Task: estimate the DFT (r2SCAN) result for the Σ51 (117)[1-10] symmetric tilt grain boundary in bcc W (remark: this method missed its lab check).
Answer: grain boundary energy 2.702 J/m² and excess volume per area 0.32 Å